Calculated properties

compound & case & method & remark & result \\
\hline
low-density a-InGaZnO$_{4}$ (ρ = 5.24 g/cm³) & O atom (bonded to 1 In, 1 Ga and 1 Zn at 1.84 to 2.20 Å), quenched sample no. 4, free of defects & r2SCAN with semicore states & such values missed their lab check; a learned potential made the glass & ¹⁷O QCC (C_Q) 3.79 MHz \\
amorphous In-Ga-Zn-O (In:Ga:Zn = 1:1:4) & O atom (bonded to 1 In and 2 Zn; to 1 In and 3 Zn without the defect; 2.40 Å from the defect) at an O vacancy (charge 0; the missing O was bonded to 1 In, 1 Ga and 1 Zn; nearest metals Ga at 1.4 Å, Zn at 1.5 Å, In at 2.8 Å, Ga at 3.3 Å and Zn at 3.5 Å) & DFT-r2SCAN & such values missed their lab check; a learned potential made the glass & ¹⁷O QCC (C_Q) 4.72 MHz; quadrupole asymmetry parameter η 0.39 \\
amorphous indium zinc oxide with an atomic In:Zn ratio of 5:1 & O atom (bonded to 4 In; to 3 In without the defect; 2.99 Å from the defect) at interstitial H (charge -1; as a hydroxyl; nearest metals In at 2.4 Å, In at 2.6 Å, In at 2.6 Å, In at 2.9 Å and In at 3.0 Å) & DFT-r2SCAN & such values missed their lab check; a learned potential made the glass; it may ionize in a larger cell; metals trap two of the electrons, and in HSE06 such forms are almost never as stable as charge +1; includes a lasting rearrangement of the glass & ¹⁷O QCC (C_Q) 2.96 MHz; quadrupole asymmetry parameter η 0.42 \\
amorphous In$_{2}$O$_{3}$ & O atom (bonded to 4 In at 2.14 to 2.23 Å) (the lower in coupling of 2 such), quenched sample no. 3, free of defects & LAK on r2SCAN geometries & such values missed their lab check; a learned potential made the glass & ¹⁷O QCC (C_Q) -1.62 MHz \\
amorphous In-Ga-Zn oxide (In:Ga:Zn = 1:4:1) & O atom (bonded to 3 Ga; 2.84 Å from the defect) at an O vacancy (charge 0; the missing O was bonded to 1 In and 2 Ga; nearest metals Ga at 1.6 Å, Ga at 1.7 Å, In at 2.0 Å, Ga at 3.0 Å and Ga at 3.3 Å) & HSE06 on r2SCAN geometries & such values missed their lab check; a learned potential made the glass & ¹⁷O QCC (C_Q) 5.09 MHz \\
amorphous In-Ga-Zn-O (In:Ga:Zn = 3:1:2) & O atom (bonded to 1 In and 2 Ga; to 1 In and 3 Ga without the defect; 2.12 Å from the defect) at an O vacancy (charge 0; the missing O was bonded to 2 In and 1 Ga; nearest metals In at 1.7 Å, In at 2.3 Å, Ga at 2.4 Å, Ga at 3.1 Å and Zn at 3.5 Å) & DFT-r2SCAN & such values missed their lab check; a learned potential made the glass; it may ionize in a larger cell & ¹⁷O QCC (C_Q) 3.58 MHz; quadrupole asymmetry parameter η 0.82 \\
amorphous In-Ga-Zn-O (In:Ga:Zn = 10:1:1) & O atom (bonded to 3 In at 2.06 to 2.15 Å), quenched sample no. 1, free of defects & r2SCAN with semicore states & such values missed their lab check; a learned potential made the glass & ¹⁷O QCC (C_Q) 2.53 MHz \\
amorphous In-Ga-Zn-O (In:Ga:Zn = 2:1:2) & O atom (bonded to 1 In, 1 Ga and 2 Zn at 1.87 to 2.23 Å), quenched sample no. 4, free of defects & DFT-r2SCAN & such values missed their lab check; a learned potential made the glass; the sign means little, as η is near 1 & ¹⁷O QCC (C_Q) -1.43 MHz; quadrupole asymmetry parameter η 0.98 \\